When Ag2CrSi (P4/nmm) is calculated with r2SCAN (remark: the magnetic order is undecided), the magnetization M is 0.06 μ_B/atom.